First-principles data

Compound	Symmetry	Functional	Result
AgNiF3	I4/mcm, no. 140	r2SCAN	net moment 0.00 μB per atom
LiTiP2S6	C2	r2SCAN+rVV10	energy of formation -0.85 eV per atom
CsSrBi	Pnma, no. 62	r2SCAN+rVV10	density 5.25 g/cm³; cohesive energy 2.66 eV/atom
NaRhPtZn3	P6/mmm, no. 191	r2SCAN	volume 16.9 Å³ per atom